Within r2SCAN+rVV10, orthorhombic Ge₂Pb₃Si₃ (Pmm2) (remark: doubtful: it includes the strain energy of another functional's geometry) is found to have a formation energy of 0.30 eV/atom.

Within HSE, rhombohedral AsB₃GaN₃ (R3m) is found to have a formation energy of -0.25 eV/atom.

monoclinic Ag₂Hf₂NbO₁₀P (C2) was studied in MACE-MPA-0 (machine-learned potential), where its formation energy equals -2.53 eV/atom.

Within mBEEF, monoclinic AgBiO₂ (C2/m) is found to have a formation energy of -0.87 eV/atom.